HfNi₂Te₃ (space group No. 12) by DFT (r2SCAN) -> shortest distance between two atoms 2.516 Å
Ca₄MgAg₃ (space group No. 123), neutral interstitial O (Oᵢ), 32-atom cell by DFT (LDA) -> density of states within about 0.4 eV of the Fermi level 0.691 states/eV per atom